Calculated properties

compound	space group	method	remark	formation energy from the elements [eV atom⁻¹]
Ca₃Y₃Sn₂	Pmmm	revPBE	doubtful: it includes the strain energy of another functional's geometry	-0.32